Calculated properties

cubic In$_{2}$Mg$_{6}$N (space group No. 225)
functional: PET-MAD-S 1.6 (machine-learned potential)
longitudinal sound speed in the polycrystalline material: 4.787 km s⁻¹
transverse acoustic velocity v$_{T}$ in polycrystalline form: 2.764 km s⁻¹
θ$_{D}$ from elastic constants: 342.4 K

monoclinic TaGaO$_{4}$ (space group No. 12)
functional: HSE06
theoretical smallest valence-to-conduction band gap at the same k-point: 5.574 eV